Calculated properties

HISS+SOC predicts that the (100) surface of mercury selenide in Pmmn, orthorhombic (4.3 Å film) has an electron affinity (EA) of 3.88 eV.
SevenNet-l3i5 (machine-learned potential) gives Eu2CoRu3Si4 in C222 a G_Hill of 56.43 GPa, a VRH Young's modulus of 145.6 GPa, a maximum zone-centre phonon frequency ω_max of the modelled cell of 405.9 cm⁻¹, an energy relative to the composition-weighted average of EuRu2Si2 and EuCo2Si2 in their I4/mmm forms of 14.99 meV atom⁻¹, an isotropic Poisson ratio (VRH) of 0.290 and a longitudinal sound speed in the polycrystalline material of 5.032 km/s.
DD-PBE0 predicts that rhodium substituting for silicon in orthorhombic silicon disulfide (10% Rh) (remark: doubtful) has a calculated width of the largest electronic gap close to E_F of 2.121 eV.
AM05 predicts that tellurium substituting for selenium (6-fold site) in Sc6ZrSe8 in I4/mmm, tetragonal (1 in 16) has a DOS near E_F (about ±0.4 eV) of 0.565 states/eV per atom.
HSE06 gives the (11-20) surface of RuCu2Al6 in P-3m1, trigonal (8.1 Å film) a workfunction of 4.47 eV.
r²SCAN gives tin substituting for gallium in BaGa in I4/mmm, tetragonal (6.25% Sn) an a-axis length of 7.481 angstrom, a c lattice constant of 9.342 angstrom, a doped-site bond distance d_avg, averaged over the 2 nearest neighbours of 2.822 angstrom and a ΔV_atom/V_atom of 1.613 %.
r²SCAN predicts that the (110) surface of MgLaAgIn in F-43m, cubic (7.7 Å film) has a specific surface energy of 0.83 J/m².
EAM (force field) predicts that the (0001) surface of Co2Pt3Ni in P-3m1, trigonal (12.9 Å film) has a specific surface energy of 2.60 J/m².
PBEsol gives the (100) surface of IrAl3 in P42/mnm, tetragonal (9.8 Å film) a workfunction of 4.50 eV.
PBEsol predicts that CaMg2Rh in Pnma, orthorhombic has a volume per atom of 21.4 Å³ per atom.
MACE-MPA-0 (machine-learned potential) gives Zr2CuAuIn2 in P-4m2, tetragonal an energy relative to the composition-weighted average of ZrAuIn and ZrCuIn in their F-43m forms of 7.972 meV atom⁻¹.
LDA predicts that a neutral phosphorus-on-nitrogen antisite (site 2 of 4) in ordered Ga0.5Al2.5N2P in P3m1, trigonal (36-atom cell, from the pure elements) (remark: doubtful: it includes the strain energy of another functional's geometry) has an E_f of 2.01 eV.
r²SCAN predicts that a neutral hafnium-on-niobium antisite in Hf2Nb2CN3 in P4/mmm, tetragonal (32-atom cell) has an average nearest-neighbor outward relaxation at the defect site of -0.015 angstrom and a largest displacement magnitude among host-lattice atoms of 0.029 angstrom.
LDA predicts that SrPd2ZnAl in I-4m2 has a DOS near E_F (about ±0.2 eV) of 0.435 states/eV per atom.
PBEsol predicts that the (010) surface of AgBi2O3F in P21/m, monoclinic (5.3 Å film) has a specific surface energy of 0.47 J/m².
r²SCAN gives rubidium substituting for cesium in Cs2PtSSe in Imm2, orthorhombic (25% Rb) a calculated width of the largest electronic gap close to E_F of 1.335 eV and a calculated energy gap between occupied and unoccupied states of 1.335 eV.
HISS gives the (11-20) surface of SrTa2O6 in P-31m (7.9 Å film) a valence band maximum below the vacuum level of 9.26 eV.
HSE12 predicts that Ag9Ge2O8I in C2/m has a DOS near E_F (about ±0.4 eV) of 0.009 states/eV per atom.
HSE06 gives silver substituting for cadmium (site 2 of 5) in ordered Cd0.625Zn0.375S in P3m1, trigonal (1 in 15) (remark: doubtful: it includes the strain energy of another functional's geometry) a substitution energy E_sub of 2.39 eV.
SCAN+rVV10 gives AgH3NBr in P21/m, monoclinic a calculated width of the largest electronic gap close to E_F of 2.644 eV and a calculated energy gap between occupied and unoccupied states of 2.644 eV.
PBEsol+D3(BJ) gives a neutral missing cesium atom in CsKS in P4/nmm, tetragonal (24-atom cell, from the pure elements) (remark: doubtful: it includes the strain energy of another functional's geometry) an E_f of 3.24 eV.
PBEsol predicts that a neutral V interstitial in Ta3NbV2C3 in Cm (27-atom cell) has a DOS near E_F (about ±0.4 eV) of 0.450 states/eV per atom.
r2SCAN+SOC predicts that Y3RhPd2Sn3 in P-62m has a DOS near E_F (about ±0.2 eV) of 0.419 states/eV per atom.
LDA gives the (110) surface of Y2RuCo in Fm-3m, cubic (14.1 Å film) a workfunction of 3.81 eV.